crystal	symmetry	system	functional	remark	result
amorphous InGaZnO_x (In/Ga/Zn molar ratio 1/3/2)	-	Ga atom (bonded to 5 O; to 4 O without the defect; 3.57 Å from the defect) at an O vacancy holding one H (charge -1; as H on metal; the missing O was bonded to 1 In, 1 Ga and 2 Zn; nearest metals Ga at 1.5 Å, Zn at 1.9 Å, Zn at 2.6 Å, In at 2.7 Å and Ga at 3.6 Å)	r2SCAN meta-GGA	such values missed their lab check; a learned potential made the glass; it may ionize in a larger cell; metals trap two of the electrons, and in HSE06 such forms are almost never as stable as charge +1	⁷¹Ga quadrupolar coupling constant C_Q 12.3 MHz; quadrupolar asymmetry parameter ηQ 0.71
amorphous organosilicate dielectric (SiCOH) averaging 0.67 methyl groups per silicon atom (simulated as Si27C18O45H54)	-	reaction Si-CH3 + HF → Si-F + CH4 of one molecule with one Si-CH3 bond, at one 1.84 Å bond picked for a low product, with the attacked Si bonded to 3 O and 1 C, and the leaving C to 3 H and 1 Si at angles of 107°, 112° and 113° to the bond, with the molecule beside it, before it reacts	r2SCAN+rVV10	the glass is a bond-switching model	Si–C distance (attacked atom to leaving atom) 1.83 angstrom; interatomic distance from the attacked Si center to the F of the reacting molecule 3.44 angstrom; separation between the incoming molecule's F and the transferred H 0.96 angstrom; r(leaving C···transferred H) 2.98 angstrom
the reaction H2* + Cl* → HCl* + H* on Rh(111)	-	-	r2SCAN+rVV10//rev-vdW-DF2	the same calculation in rev-vdW-DF2 missed its lab check; only an estimate, as no saddle converged; the slab's lower magnetic state isn't used	E_act vs. separately adsorbed reactants 1.68 eV
hydroxyl-covered (0001) face of alpha-Al2O3 bearing 15.3 bridged OH groups per square nanometre	-	surface O atom (bonded to H and Al, and to Al of the adsorbate; donating 2 H bonds to O; 0.2 Å above the adsorbate-free surface's top heavy atom) beside the adsorbed product of the step O-H* + AlEt3 → O-AlEt2* + C2H6, areal coverage of 0.73 per square nanometer	HSE06 ΔSCF on r2SCAN+rVV10 geometries	its lab check passed, but had no case like this; the product may have lower forms	O 1s XPS binding energy referred to the vacuum level of the surface before adsorption and calibrated to a single measured peak 536.10 eV; ΔBE(O 1s) vs. the substrate peak 1.94 eV
gaseous OsO4	-	name: osmium tetroxide	PBE0-D3(BJ)//ωB97X-D3(BJ)	not checked against measurements; the double hybrid and the other functionals disagree	IE_ad 12.36 eV
the gas-phase reaction MoCl4 + NH3 → MoCl3(NH2) + HCl	-	-	ωB97M-V//PBE0-D3(BJ)	not checked against measurements	enthalpy of reaction at 298 K 42.1 kJ/mol; ΔG_rxn at 298 K and 1 bar 37 kJ/mol; ΔG_rxn at 500 K and 1 bar 33 kJ/mol; ΔG_rxn at 700 K and 1 bar 28 kJ/mol
NbBr5	Pnma	-	rev-vdW-DF2	not checked against measurements	E_f (from solid Nb and Br₂ gas) -1.14 eV/atom
interstitial H in amorphous Ga-Zn oxide (Ga:Zn = 2:1)	-	charge -1, with H bonded to Zn at 1.63 Å, Ga at 1.87 Å, and 2.45 Å from the nearest O	r2SCAN meta-GGA	a learned potential made the glass; this method's wavenumbers just missed their lab check	maximum harmonic vibrational wavenumber of H 1610 1/cm; Bader charge on H -0.46 e
H atom transfer from adsorbed CH3C(CH2)CH3 to the Si-terminated Mo3Si(110) surface, leaving CH3C(CH2)CH2*	-	-	harmonic transition-state theory on RPBE//rev-vdW-DF2	-	lg(k_rev/s⁻¹) at 300 °C, site-normalised, unit coverages 10.1; log10 of the fraction of gas-phase collisions with the surface that lead to reaction at 300 °C -11.5
bare MgO(100)	-	reaction MgCl2(TMEDA)* + 2 H* (on O) → Mg vacancy holding 2 H + MgCl2(TMEDA)(g) (TMEDA = tetramethylethylenediamine) at a top Mg atom (originally bonded to 5 O), 1.41 nm² cell	HSE06-D3(BJ)//r2SCAN+rVV10	not checked against measurements; a state may be metastable	energy required for desorption of the etch product 2.53 eV
indium zinc oxide (amorphous, 2 In per 1 Zn)	-	O atom (bonded to 3 In; 3.81 Å from the defect) at an O vacancy (charge +2; the missing O was bonded to 3 In; nearest metals In at 2.2 Å, In at 2.4 Å, In at 2.6 Å, In at 3.2 Å and Zn at 3.3 Å)	HSE06 on r2SCAN geometries	such values missed their lab check; a learned potential made the glass	¹⁷O C_Q 5.67 MHz
the reaction NH2* → NH* + H* on Si-terminated CoSi2(111)	-	-	r2SCAN+rVV10//rev-vdW-DF2	the same calculation in rev-vdW-DF2 missed its lab check	activation energy from the adsorbed reactant 1.61 eV